First-principles data

- amorphous oxide with a metal composition of In:Ga:Zn = 4:2:3, Ga atom (bonded to 4 O; 2.46 Å from the defect) at an O vacancy (charge +2; the missing O was bonded to 1 In, 1 Ga and 1 Zn; nearest metals Zn at 2.0 Å, Ga at 2.5 Å, In at 2.5 Å, Zn at 3.2 Å and Ga at 3.6 Å): HSE06 on r2SCAN geometries (remark: such values missed their lab check; a learned potential made the glass) C_Q(⁷¹Ga) 19.6 MHz
- a-InGaZnO₄ at a low density of 5.53 g/cm³, Ga atom (bonded to 4 O at 1.79 to 1.89 Å), melt-quench model no. 6, without defects: r2SCAN with semicore states (remark: such values missed their lab check; a learned potential made the glass) C_Q(⁷¹Ga) -22.0 MHz
- amorphous In-Ga oxide (In:Ga = 1:2), Ga atom (bonded to 4 O; 3.79 Å from the defect) at interstitial H (charge -1; as H on metal; nearest metals In at 1.8 Å, In at 2.0 Å, Ga at 2.8 Å, In at 3.0 Å and In at 3.6 Å): r²SCAN (remark: such values missed their lab check; a learned potential made the glass; usually not the lowest form at this charge; includes a lasting rearrangement of the glass) C_Q(⁷¹Ga) 19.2 MHz, asymmetry η_Q of the quadrupole coupling tensor 0.61
- amorphous oxide with a metal composition of In:Ga:Zn = 2:1:2, Ga atom (bonded to 5 O; 4.00 Å from the defect) at an O vacancy (charge 0; the missing O was bonded to 2 In and 2 Zn; nearest metals Zn at 1.6 Å, Zn at 1.7 Å, In at 1.9 Å, In at 2.6 Å and Ga at 3.4 Å): LAK on r2SCAN geometries (remark: such values missed their lab check; a learned potential made the glass; the sign means little, as η is near 1) C_Q(⁷¹Ga) -8.9 MHz
- amorphous oxide with a metal composition of In:Ga:Zn = 1:3:2, Ga atom (bonded to 4 O at 1.79 to 1.87 Å), melt-quench model no. 2, without defects: r²SCAN (remark: such values missed their lab check; a learned potential made the glass) C_Q(⁷¹Ga) 15.2 MHz, asymmetry η_Q of the quadrupole coupling tensor 0.31
- a-GaZnO (Ga:Zn = 1:2), Ga atom (bonded to 4 O at 1.83 to 1.88 Å) (the highest in coupling of 3 such), melt-quench model no. 2, without defects: r²SCAN (remark: such values missed their lab check; a learned potential made the glass) C_Q(⁷¹Ga) 19.9 MHz, asymmetry η_Q of the quadrupole coupling tensor 0.68
- amorphous oxide with a metal composition of In:Ga:Zn = 1:1:2, Ga atom (bonded to 5 O; 2.94 Å from the defect) at interstitial H (charge -1; as a hydroxyl; nearest metals Zn at 2.3 Å, Zn at 2.4 Å, In at 2.5 Å, Ga at 2.6 Å and Ga at 2.8 Å): r²SCAN (remark: such values missed their lab check; a learned potential made the glass; it may ionize in a larger cell; metals trap two of the electrons, and in HSE06 such forms are almost never as stable as charge +1) C_Q(⁷¹Ga) -28.4 MHz, asymmetry η_Q of the quadrupole coupling tensor 0.77
- amorphous oxide with a metal composition of In:Ga:Zn = 2:1:1, Ga atom (bonded to 5 O at 1.89 to 1.96 Å), melt-quench model no. 2, without defects: HSE06 on r2SCAN geometries (remark: such values missed their lab check; a learned potential made the glass) C_Q(⁷¹Ga) 13.1 MHz
- a-InGaO (In:Ga = 1:1), Ga atom (bonded to 4 O at 1.83 to 1.91 Å), melt-quench model no. 1, without defects: r²SCAN (remark: such values missed their lab check; a learned potential made the glass) C_Q(⁷¹Ga) 35.3 MHz, asymmetry η_Q of the quadrupole coupling tensor 0.35
- amorphous oxide with a metal composition of In:Ga:Zn = 2:2:1, Ga atom (bonded to 4 O at 1.80 to 1.87 Å), melt-quench model no. 2, without defects: LAK on r2SCAN geometries (remark: such values missed their lab check; a learned potential made the glass; the sign means little, as η is near 1) C_Q(⁷¹Ga) 14.6 MHz
- a-GaZnO (Ga:Zn = 2:1), Ga atom (bonded to 5 O at 1.91 to 1.99 Å), melt-quench model no. 2, without defects: HSE06 on r2SCAN geometries (remark: such values missed their lab check; a learned potential made the glass; the sign means little, as η is near 1) C_Q(⁷¹Ga) -10.3 MHz
- amorphous Ga₂O₃ (a-Ga₂O₃), Ga atom (bonded to 4 O; 3.88 Å from the defect) at interstitial H (charge -1; as a hydroxyl; nearest metals Ga at 2.2 Å, Ga at 2.7 Å, Ga at 3.0 Å, Ga at 3.2 Å and Ga at 3.3 Å): LAK on r2SCAN geometries (remark: such values missed their lab check; a learned potential made the glass; metals trap two of the electrons, and in HSE06 such forms are almost never as stable as charge +1; includes a lasting rearrangement of the glass) C_Q(⁷¹Ga) 14.2 MHz
- a-InGaO (In:Ga = 3:1), Ga atom (bonded to 4 O at 1.80 to 1.92 Å) (the lower in coupling of 2 such), melt-quench model no. 3, without defects: HSE06 on r2SCAN geometries (remark: such values missed their lab check; a learned potential made the glass) C_Q(⁷¹Ga) -25.9 MHz
- amorphous In-Ga-Zn oxide (In:Ga:Zn = 1:4:1), Ga atom (bonded to 4 O at 1.81 to 1.89 Å), defect-free, quenched sample 1: HSE06 on r2SCAN geometries (remark: such values missed their lab check; a learned potential made the glass; the sign means little, as η is near 1) C_Q(⁷¹Ga) -15.9 MHz